## Cu4 Hf3 Ta1 in P4/mmm
DFT-PBEsol results
electronic density of states near the Fermi level (within about 0.2 eV): 1.158 states/eV per atom

## NbIr2 in P6/mmm
DFT-HSE06 results
electronic density of states near the Fermi level (within about 0.2 eV): 0.841 states/eV per atom
avg. Fermi velocity v_F: 5.552 10⁵ m/s
G_VRH: 84.00 GPa
E_VRH: 230.8 GPa
second-order elastic constant C11: 506.5 GPa
second-order elastic constant C12: 371.1 GPa

## Mn1 Ni5 Pd1 Pt1 in P4/mmm
PBEsol+SOC results
electronic density of states near the Fermi level (within about 0.2 eV): 1.452 states/eV per atom
highest spin moment of any atom: 3.117 μ_B
maximum absolute site-resolved orbital moment m_orb: 0.067 μ_B

## N2 Nb1 Ta1 in P3̄m1, +0.75% biaxial strain parallel to (112̄0)
DFT-r2SCAN results
electronic density of states near the Fermi level (within about 0.2 eV): 0.249 states/eV per atom
strain energy: 2.206 meV per atom
⟨σ_∥⟩ (tension positive): 4.667 GPa

## Ge1 Pd2 Se6 in C2/m
DFT (LDA) results
electronic density of states near the Fermi level (within about 0.2 eV): 0.276 states/eV per atom

## yttrium hexaboride in Pm3̄m, ε_[111] = +2%, uniaxial
PBEsol+SOC results
electronic density of states near the Fermi level (within about 0.2 eV): 0.122 states/eV per atom

## Ag4 Fr3 Rb1 in Pmmm
r2SCAN+SOC results
electronic density of states near the Fermi level (within about 0.2 eV): 0.050 states/eV per atom

## BaSrRh2O6 in P3m1, +1.2% biaxial strain in the (0001) plane
vdW-DF-C09 results
electronic density of states near the Fermi level (within about 0.2 eV): 0.580 states/eV per atom